We ran DFT-PBEsol on wolframite-type scandium orthoniobate and found that its formation enthalpy is -3.17 eV per atom. We ran PET-OMat-S+D3(BJ) (machine-learned potential) on Cs2Ge2ICl2Br3 in P1 and found that its formation enthalpy is -1.42 eV per atom. We ran DFT-PBE on hexagonal Ge2Hf3Rh3Si in P-6 and found that its formation enthalpy is -0.92 eV per atom. We ran MS2 on orthorhombic sodium nitrite in Imm2 (remark: doubtful: it includes the strain energy of another functional's geometry) and found that its formation enthalpy is -0.89 eV per atom. Experiment gives it a formation enthalpy of -85.9 kcal/mol (298 K). When cubic CoRu3Si8 in Pm-3m is calculated with DFT-PBEsol, the formation enthalpy is -0.38 eV per atom. When monoclinic BiSbTe3 in P2/m is calculated with PBE+D3 (remark: doubtful: it includes the strain energy of another functional's geometry), the formation enthalpy is -0.19 eV per atom. We ran DFT-PBE on Lu2LaYB16 in Pm (remark: doubtful: it includes the strain energy of another functional's geometry) and found that its formation enthalpy is -0.57 eV per atom. When tetragonal BaO6SrTiZr in I-4 is calculated with r²SCAN+rVV10 (remark: doubtful: it includes the strain energy of another functional's geometry), the formation enthalpy is -3.59 eV per atom. We ran DFT-PBEsol on monoclinic AgCuHf4 in C2/m and found that its formation enthalpy is -0.14 eV per atom. When tetragonal Al3Ga5N8 in I-4m2 is calculated with DFT (r2SCAN), the formation enthalpy is -1.01 eV per atom. When NaCuO in I4/mmm is calculated with DFT (r2SCAN), the formation enthalpy is -1.10 eV per atom. When orthorhombic Na4O8SSe in F222 is calculated with DFT-PBE, the formation enthalpy is -1.46 eV per atom. When Li2RhGa in F-43m is calculated with DFT-PBEsol, the formation enthalpy is -0.46 eV per atom. When trigonal In3NiPd in P3m1 is calculated with DFT-PBE (remark: doubtful: it includes the strain energy of another functional's geometry), the formation enthalpy is -0.24 eV per atom. We ran PET-OMat-S (machine-learned potential) on rhombohedral Li2Zn in R3m and found that its formation enthalpy is -0.08 eV per atom. When orthorhombic AsNb2P in Imm2 is calculated with DFT-PBEsol (remark: doubtful: it includes the strain energy of another functional's geometry), the formation enthalpy is -0.92 eV per atom. We ran DFT-PBE on tetragonal HfO8Ta2Ti in I4/mmm (remark: doubtful: it includes the strain energy of another functional's geometry) and found that its formation enthalpy is -2.72 eV per atom. We ran PBE+D3(BJ) on BiSbSeSTe in P2/m and found that its formation enthalpy is -0.26 eV per atom. When a freestanding sheet of monoclinic HfS2Se2Sn in Pm (1 layer) is calculated with PBE+D3(BJ), the formation enthalpy is -0.84 eV per atom. We ran DFT-PBE on tetragonal lead dibromide in P42/mnm (remark: doubtful: it includes the strain energy of another functional's geometry) and found that its formation enthalpy is -1.01 eV per atom. Measurements on PbBr2 (PbCl2 type, Pnma) find a formation enthalpy of -66.2 kcal/mol (298 K). We ran BLYP on orthorhombic GeNi2Si in Pmc21 (remark: doubtful: it includes the strain energy of another functional's geometry) and found that its formation enthalpy is -0.15 eV per atom. We ran BLYP on orthorhombic ZnSiN2 in Pna21 and found that its formation enthalpy is -0.91 eV per atom. We ran DFT-PBEsol on HfTiN2 in P4/mmm and found that its formation enthalpy is -1.92 eV per atom. We ran DFT-PBEsol on vacancy-ordered double perovskite rubidium hexabromostannate(IV) and found that its formation enthalpy is -1.37 eV per atom. We ran DFT-PBEsol on triclinic Ge2MgO5 in P-1 and found that its formation enthalpy is -2.05 eV per atom. When a freestanding sheet of rhombohedral Al2SeTe in R3m (1 layer) is calculated with r²SCAN+rVV10 (remark: doubtful: it includes the strain energy of another functional's geometry), the formation enthalpy is -0.55 eV per atom. When hexagonal MoTe4W in P-6m2 is calculated with DFT-PBE (remark: doubtful: it includes the strain energy of another functional's geometry), the formation enthalpy is -0.14 eV per atom. We ran DFT-PBEsol on trigonal AlAs3GaIn in P3m1 and found that its formation enthalpy is -0.29 eV per atom. When monoclinic nickel monoaluminide in C2/m is calculated with r²SCAN+rVV10 (remark: doubtful: it includes the strain energy of another functional's geometry), the formation enthalpy is -0.44 eV per atom. As measured, NiAl (B2, Pm-3m) has a formation enthalpy of -120 kJ/mol. When orthorhombic GeSiW in Ibam is calculated with DFT-PBEsol, the formation enthalpy is -0.22 eV per atom. We ran MACE-MPA-0+D3(BJ) (machine-learned potential) on AlN in F-43m and found that its formation enthalpy is -1.54 eV per atom. Experimentally, AlN (P63mc) has a formation enthalpy of -76.1 kcal/mol, or -1.65 eV/atom (298 K, dissociation pressure). When Si3C2Ge in C2221 is calculated with DFT-PBE (remark: doubtful: it includes the strain energy of another functional's geometry), the formation enthalpy is 0.18 eV per atom.